* C-type yttrium sesquioxide, complex formed by an O interstitial and Y-site Zr, in its lowest form at each charge: DD-r2SCAN (remark: not checked against measurements) lowest eigenvalue of the elastic dipole tensor in charge state +1, with the Fermi level at the VBM (positive for lattice expansion) -6.0 eV, intermediate principal component of the defect elastic dipole in charge state +1, Fermi energy at the valence-band maximum, positive for a defect that expands the host 1.3 eV, largest principal elastic dipole component, q = +1, Fermi level referenced to and set at the VBM (positive sign for lattice dilation) 5.7 eV
* ferroelectric orthorhombic hafnium(IV) oxide, complex formed by Hf-site Sr and Hf-site Sr, in its lowest form at each charge: r2SCAN meta-GGA (remark: the supercell may bias an open shell's anisotropy; not checked against measurements) lowest eigenvalue of the elastic dipole tensor in charge state -1, with the Fermi level at the VBM (positive for lattice expansion) 29.9 eV, intermediate principal component of the defect elastic dipole in charge state -1, Fermi energy at the valence-band maximum, positive for a defect that expands the host 40.2 eV, largest principal elastic dipole component, q = -1, Fermi level referenced to and set at the VBM (positive sign for lattice dilation) 47.9 eV
* wurtzite AlN (space group P63mc), Ge on Al's site next to Mg on Al's site, in its lowest form at each charge: HSE06 hybrid DFT (remark: not checked against measurements) lowest principal elastic dipole moment at charge 0 (positive sign: defect expands the lattice) 6.1 eV, second-largest principal component of the elastic dipole tensor for charge state 0 (positive if the defect expands the lattice) 6.7 eV, elastic dipole tensor, max. principal value (q = 0, > 0 for expansion) 7.4 eV
* alpha-aluminum(III) oxide (space group R-3c, no. 167), complex formed by Al-site Zr and Al-site Si, in its lowest form at each charge: r2SCAN meta-GGA (remark: not checked against measurements) lowest eigenvalue of the elastic dipole tensor in charge state -2, with the Fermi level at the VBM (positive for lattice expansion) 15.8 eV, intermediate principal component of the defect elastic dipole in charge state -2, Fermi energy at the valence-band maximum, positive for a defect that expands the host 57.7 eV, largest principal elastic dipole component, q = -2, Fermi level referenced to and set at the VBM (positive sign for lattice dilation) 57.7 eV
* hexagonal gallium mononitride, complex formed by a N-site vacancy and Ga-site In, in its lowest form at each charge: HSE06 hybrid DFT (remark: not checked against measurements) lowest eigenvalue of the elastic dipole tensor in charge state +2, with the Fermi level at the VBM (positive for lattice expansion) 9.8 eV, intermediate principal component of the defect elastic dipole in charge state +2, Fermi energy at the valence-band maximum, positive for a defect that expands the host 13.7 eV, largest principal elastic dipole component, q = +2, Fermi level referenced to and set at the VBM (positive sign for lattice dilation) 16.6 eV
* ZrSiO4 (space group I41/amd), interstitial K, in the lowest form on its migration path: DFT (PBEsol) (remark: not checked against measurements) lowest eigenvalue of the elastic dipole tensor in charge state +1, with the Fermi level at the VBM (positive for lattice expansion) 7.7 eV, intermediate principal component of the defect elastic dipole in charge state +1, Fermi energy at the valence-band maximum, positive for a defect that expands the host 22.8 eV, largest principal elastic dipole component, q = +1, Fermi level referenced to and set at the VBM (positive sign for lattice dilation) 24.0 eV
* rutile tin(IV) oxide, Sn-site Ir, in its lowest form at each charge: DD-r2SCAN (remark: the supercell may bias an open shell's anisotropy; not checked against measurements) lowest eigenvalue of the elastic dipole tensor in charge state +2, with the Fermi level at the VBM (positive for lattice expansion) -9.8 eV, intermediate principal component of the defect elastic dipole in charge state +2, Fermi energy at the valence-band maximum, positive for a defect that expands the host -6.0 eV, largest principal elastic dipole component, q = +2, Fermi level referenced to and set at the VBM (positive sign for lattice dilation) -2.6 eV
* HfZrO4 (space group Pc), Al on Hf's site next to Ta on Hf's site, an ordered alloy, in its lowest form at each charge: r2SCAN meta-GGA (remark: not checked against measurements) lowest principal elastic dipole moment at charge 0 (positive sign: defect expands the lattice) -13.0 eV, second-largest principal component of the elastic dipole tensor for charge state 0 (positive if the defect expands the lattice) -10.9 eV, elastic dipole tensor, max. principal value (q = 0, > 0 for expansion) -0.6 eV
* cubic scandium sesquioxide (space group Ia-3, no. 206), complex formed by a Sc-site vacancy and Sc-site Fe, in the lowest form on its migration path: HSE06 hybrid DFT (remark: a rival form or path lies close; the supercell may bias an open shell's anisotropy; not checked against measurements) lowest eigenvalue of the elastic dipole tensor in charge state -3, with the Fermi level at the VBM (positive for lattice expansion) 4.7 eV, intermediate principal component of the defect elastic dipole in charge state -3, Fermi energy at the valence-band maximum, positive for a defect that expands the host 5.8 eV, largest principal elastic dipole component, q = -3, Fermi level referenced to and set at the VBM (positive sign for lattice dilation) 12.9 eV
* sinoite (disilicon dinitride oxide), vanadium interstitial, in the lowest form on its migration path: HSE06 hybrid DFT (remark: a rival form or path lies close; the supercell may bias an open shell's anisotropy; not checked against measurements) lowest eigenvalue of the elastic dipole tensor in charge state +2, with the Fermi level at the VBM (positive for lattice expansion) -12.0 eV, intermediate principal component of the defect elastic dipole in charge state +2, Fermi energy at the valence-band maximum, positive for a defect that expands the host -7.0 eV, largest principal elastic dipole component, q = +2, Fermi level referenced to and set at the VBM (positive sign for lattice dilation) -3.6 eV
* 4H-carborundum (space group P63mc, no. 186), Si-site Re, in its lowest form at each charge: DD-r2SCAN (remark: not checked against measurements) lowest principal elastic dipole moment at charge 0 (positive sign: defect expands the lattice) 8.6 eV, second-largest principal component of the elastic dipole tensor for charge state 0 (positive if the defect expands the lattice) 9.6 eV, elastic dipole tensor, max. principal value (q = 0, > 0 for expansion) 11.7 eV
* anatase titanium(IV) oxide, Au interstitial, in the lowest form on its migration path: r2SCAN meta-GGA (remark: not checked against measurements) lowest eigenvalue of the elastic dipole tensor in charge state +1, with the Fermi level at the VBM (positive for lattice expansion) 11.7 eV, intermediate principal component of the defect elastic dipole in charge state +1, Fermi energy at the valence-band maximum, positive for a defect that expands the host 14.6 eV, largest principal elastic dipole component, q = +1, Fermi level referenced to and set at the VBM (positive sign for lattice dilation) 15.2 eV